Calculations on a substitutional Cd impurity at the In site in Pt₂InS₃ (space group P3̄m1) (16.7% Cd-doped) with hybrid DFT (HSE06) yield a density of states within about 0.4 eV of the Fermi energy of 0.177 states/eV per atom.

With EV93, we obtain for U₄Ir₄TlIn (space group P4/m) a magnetization M of 0.59 Bohr magnetons per atom.

With DFT-PBEsol, we obtain for AuCuNi₃Sn₂(010) (space group Cm) (d_slab = 7.8 Å) a density of states within about 0.2 eV of the Fermi energy of 0.701 states/eV per atom.

With DFT-PBEsol, we obtain for NbWAl₆ (space group C2/m) a calculated band gap of 0.00 eV.

Calculations on the (100) surface of Rb2NbO3F (space group I4mm) (4.0 Å film) with hybrid DFT (HSE06) yield a surface energy of 0.39 J/m2.

Calculations on an isolated sheet of Sc₂PTe₂ (space group R3̄m) (3L) with HSE06+D3(BJ) (remark: doubtful) yield an electron work function of 5.77 eV.

With DFT (r2SCAN), we obtain for Ag3ZnIn8 (space group Pm-3m) a cell volume per atom of 23.7 Å³/atom.

With HSE12s+SOC, we obtain for a (0001)-oriented slab of InSn₃ (thickness ~11 Å, Al replacing the outermost In atoms) a calculated band gap of 0.00 eV.

Calculations on ZrSnS₄(110) (space group Imma) (d_slab = 7.7 Å) with rSCAN yield an ionization energy of 6.49 eV.

With DFT (r2SCAN), we obtain for Ni9Hf4Ti5 (space group P31m) a cell volume per atom of 14.5 Å³/atom.

Calculations on La2AuGe (space group Fm-3m) with HISS+SOC yield a density of states within about 0.2 eV of the Fermi energy of 0.990 states/eV per atom and an average Fermi velocity of 2.830 10⁵ m/s.

Calculations on the (110) surface of Au5Ag4Al (space group P4/mmm) (8.3 Å film) with v2-sregTM yield an electron work function of 4.62 eV.

Calculations on a substitutional Ca impurity at the vanadium site in CsCl-type VRu (sublattice concentration 1/16) with DFT-PBEsol yield a substitution energy of 1.51 eV.

With WC, we obtain for In₂GeS(110) (space group I4̄2d) (d_slab = 4.2 Å) an electron affinity of 3.59 eV.

With MACE-MPA-0 (machine-learned potential), we obtain for BaAg₂SiSe₂Te₂(110) (space group Fmm2) (d_slab = 3.6 Å) a surface energy of 0.21 J/m2.

Calculations on the neutral N vacancy (site 1 of 3) in In₄N₃As (space group P3m1) (32-atom simulation cell, with respect to the elemental phases) with DFT (r2SCAN) yield a formation energy E_f of 1.55 eV.